Simulation summary

## Si/Ti-terminated TiSi(210) with one Si atom 0.7 Å below the surface replaced by Hf, a > c > b
rev-vdW-DF2 results
height of Hf above the clean surface's top atoms: -0.13 Å
displacement of Hf from the lattice site: 0.55 Å
distance from Hf to the nearest Si: 2.55 Å
distance from Hf to the nearest Ti: 2.60 Å
Bader charge of Hf: 0.08 e
largest displacement of a host atom: 0.19 Å

## amorphous In-Ga-Zn-O (In:Ga:Zn = 1:3:2), Ga atom (with a share of the trapped electrons; neighbours O at 1.83, 2.02 and 2.05 Å; nearest metal Zn at 2.37 Å; 1.56 Å from the defect) at an O vacancy holding one H (charge -1; as H on metal; the missing O was bonded to 2 Ga and 1 Zn; nearest metals Ga at 1.6 Å, Zn at 1.7 Å, Ga at 1.9 Å, Ga at 2.9 Å and Zn at 3.4 Å)
HSE06 on r2SCAN geometries results
remark: such values missed their lab check; a learned potential made the glass; it may ionize in a larger cell; metals trap two of the electrons, and in HSE06 such forms are almost never as stable as charge +1
quadrupole coupling C_Q of ⁷¹Ga: -44.9 MHz
field-gradient asymmetry η: 0.17

## amorphous InGaZnO4 slab bearing 6.9 OH per square nanometer of surface, band of the O-H stretch of hydrogen-bonded OH bonded to Ga and In (one mode per cell) at the reacting site before the step O-H* + O-SiMe2(NMe2)* → (O)2SiMe2* + HNMe2 (earlier: SiMe2(NMe2)2 binds at O-H and loses NMe2 as HNMe2), 1.2 nm² per periodic cell
r2SCAN+rVV10 results
remark: one small patch, and a learned potential made the glass
mean length of the stretching bonds: 1.028 Å
Cartesian force constant between the bond's two atoms (along the bond): 24.1 eV/Å²
hydrogen-bond length from H to N: 1.63 Å

## gaseous MnMe(CO), name: carbonyl(methyl)manganese
G0W0@ωB97X-D3(BJ)//ωB97X-D3(BJ) results
remark: not checked against measurements; a structure keeps a stray imaginary mode
binding energy of occupied level 13 (counted from the highest, with levels of like energy grouped): 15.3 eV
binding energy of occupied level 14 (counted from the highest, with levels of like energy grouped): 15.5 eV
binding energy of occupied level 15 (counted from the highest, with levels of like energy grouped): 18.5 eV
binding energy of occupied level 16 (counted from the highest, with levels of like energy grouped): 18.9 eV
binding energy of occupied level 17 (counted from the highest, with levels of like energy grouped): 21.1 eV
binding energy of occupied level 18 (counted from the highest, with levels of like energy grouped): 34.2 eV

## the aqueous cleavage of the Si-Cl bond of Si(SiH3)3-Cl (a cluster model of silicon after a halogen's etch) by OH⁻, 2 further explicit waters, etchant at 1 mol/L, direct path with no adduct
DLPNO-CCSD(T)/CBS//B3LYP-D4 plus ωB97M-V/SMD solvation results
remark: this method missed its lab check
Gibbs energy of the reactant complex relative to the separated reactants (25 °C): 34.6 kJ/mol
Gibbs energy of the product complex relative to the separated reactants (25 °C): -84.2 kJ/mol

## unterminated 4H-SiC(11-20) surface, reacted BCl3 (split into BCl2 (on C and Si) and Cl (on Si)), 0.93 nm⁻² coverage
r2SCAN on r2SCAN+rVV10 geometries results
remark: other products may be lower
shift of the vacuum level by the adsorbate (relative to the adsorbate-free surface): -0.27 eV

## (101) face of alpha-cristobalite SiO2 carrying 4.9 hydroxyls per square nanometre as single silanols, N atom (in C4H13N2OSi; bonded to 2 C and Si; one of 2 alike) of the adsorbed product of the step O-SiH(NMe2)2* + H2O2 → O-Si(NMe2)2(OH)* + H2O (earlier: SiH(NMe2)3 binds at O-H and loses NMe2 as HNMe2), 0.61 nm⁻² coverage
HSE06 ΔSCF on r2SCAN+rVV10 geometries results
remark: not checked against measurements; the product may have lower forms
core-level N 1s binding-energy shift (relative to N bonded to 2 C and Si in gaseous SiH(NMe2)3): 0.54 eV

## Si at the Σ3 STGB (boundary plane (111), tilt axis [1-10]) in bcc W, interstitial site, solute coverage 1.44 atoms/nm²
PBEsol + spin-orbit coupling + Landauer transport results
remark: the same calculation in r2SCAN missed its lab check on pure metals' clean boundaries; the functionals differ widely on the added resistance; may not be converged
specific resistance added to the clean boundary's: -0.13 fΩ m²
specific resistance: 1.31 fΩ m²
mean electron reflection probability: 50.9 %
Landauer conductance per area: 0.3881 ×10¹⁵ S/m²